Calculated properties

MgHfPb2O6 (space group F-43m, No. 216)
functional: DFT-r2SCAN
electron band mass: 0.41 m_e

FeCoSi (space group Pnma, No. 62), pressurized to 5 GPa
functional: DFT-r2SCAN
D(E) averaged from about 0.4 eV below to about 0.4 eV above EF: 0.640 states/eV per atom
electron spin polarization in an energy window around EF: -43.58 %
maximum local spin moment: 2.537 μ_B

C11H20N2Te3 (space group P1, No. 1)
functional: rVV10
crystal density: 2.222 g cm⁻³
nearest-neighbor distance averaged over all atoms: 1.212 Å
a-axis length: 6.742 Å
lattice parameter b: 7.941 Å
unit cell dimension c: 8.619 Å
mean distance between the Te site and its first-shell neighbors: 2.057 Å

Hf3Sn (space group Pm-3n)
functional: PET-OMat-S (machine-learned potential)
mean atomic volume: 22 Å³ per atom

Sc3PTe2 (space group C2/c, No. 15)
functional: MACE-MPA-0 (machine-learned potential)
ΔHf: -1.3 eV/atom

AgCu3Zn4 (space group P4/mmm, No. 123)
functional: r2SCAN+D3(BJ)
D(E) averaged from about 0.2 eV below to about 0.2 eV above EF: 0.229 states/eV per atom

ScIrCoGe (space group F-43m, No. 216), pressurized to 10 GPa
functional: DFT-PBEsol
net magnetic moment μ: 0.3 μ_B/atom

HfTiN2H2 (space group P4mm)
functional: DFT (LDA)
D(E) averaged from about 0.2 eV below to about 0.2 eV above EF: 0.096 states/eV per atom

C11H6ClO3P (space group P-1, No. 2)
functional: rVV10
remark: without LO-TO splitting
highest-frequency Γ mode without LO–TO splitting: 3179 1/cm

In4AlAs5 (space group Cm, No. 8)
functional: MACE-MPA-0 (machine-learned potential)
mean atomic volume: 28 Å³ per atom

Ba3GeAlSn2 (space group Imm2, No. 44)
functional: DFT-HSE06
remark: without LO-TO splitting
highest-frequency Γ mode without LO–TO splitting: 327 1/cm

Ga2Al2AsSb3 (space group Fmm2, No. 42), atomic ordering with Aem2 symmetry
functional: DFT-PBEsol
mean atomic volume: 27 Å³ per atom